DFT results

Crystal, Symmetry, System, Functional, Remark, net spin moment [Bohr magnetons per atom]
Co1 Mo1 Nb2(110) slab, No. 225, 6.6 Å film, hybrid DFT (HSE06), -, 0.3
Pd4Ni, I4/mmm, -, DFT (r2SCAN), doubtful: two programs disagree under PBEsol, 0.5
Co4 Cu1 Ni8(100) slab, No. 12, 3.9 Å film, DFT (r2SCAN), -, 1.1
Co3 Ni2 Pt1(11-20) slab, No. 156, 6.4 Å film, hybrid DFT (HSE06), -, 1.4
Pd3Ni4, R3m, "(11-20) surface, 6.6 Å film", DFT (PBEsol), -, 0.6
C2 Fe1 Sc2(010) slab, No. 12, 9.2 Å film, DFT (PBEsol), -, 0.2
RhCo3Pt, -, "(11-20) film, about 8 Å thick", hybrid DFT (HSE06), -, 1.5
Fe1 Ni6 Pd2, No. 12, -, vdW-DF-cx, -, 0.8
Sc2Co3Al, -, "(10-10) film, about 9 Å thick (on the ordered crystal's own axes), with Fe for the outermost Co", DFT (r2SCAN), -, 0.6
Co1 Ga2 Ir1(110) slab, No. 123, 4.2 Å film, r²SCAN+rVV10, -, 0.4
D019 Co3Pt(0001) slab, -, 4.1 Å film, r²SCAN+rVV10, -, 1.7
ScCrAs2, R-3m, -, LDA+SOC, -, 0.7
Ni8CuAu2, C2/m, -, DFT (PBEsol), -, 0.4
Fe2 O6 Sr1, No. 162, -, r²SCAN+rVV10, -, 0.7
Fe5 Ir1, No. 65, -, v2-sregTM, -, 2.3
In4 Rh1 Sc5, No. 123, -, DFT (LDA), doubtful, 0.0
HfMoO4, I41/amd, "(110) surface, 5.3 Å film", hybrid DFT (HSE06), doubtful: two programs disagree under PBEsol, 0.3
Al1 Cu1 F6(11-20) slab, No. 148, 7.3 Å film, DFT (PBEsol), -, 0.1
Ba1 Fe2 O6 Sr2(101) slab, No. 139, 7.6 Å film, DFT (PBEsol), not the ground state, 0.8
Fe1 Pt2 Zn1, No. 123, -, DFT (PBEsol), -, 0.9
VNbO4, Cmm2, -, GAM, -, 0.3
Gd2AgZn, P4/mmm, "(110) surface, 7.6 Å film", BEEF-vdW, -, 3.7
Co2 Ni1 Pd1(11-20) slab, No. 187, 5.1 Å film, hybrid DFT (HSE06), "doubtful: the cells may be in different spin or electronic states, so their differences needn't come from the stated change", 1.3
Ir1 O8 V2 W1(100) slab, No. 44, 9.8 Å film, EV93, -, 0.1
NiFe, I41/amd, "(110) surface, 9.9 Å film", HSE12s, -, 2.1
Mn5Co6Si, Immm, -, DFT (r2SCAN), -, 1.8
perovskite SmRhO3, -, -, PBEsol+U+SOC, -, 1.0
Co1 Pt2 Zr1(100) slab, No. 139, 5.8 Å film, hybrid DFT (HSE06), -, 0.3
alpha-NdB3O6, -, -, BEEF-vdW, -, 0.3
Ba1 Co1 O8 Se2, No. 12, -, PBEsol+SOC, -, 0.2
As2 Gd1 Ni4, No. 136, -, hybrid DFT (HSE06), -, 1.3
Cr1 N4 Ta1 Ti2, No. 10, -, DFT (r2SCAN), -, 0.3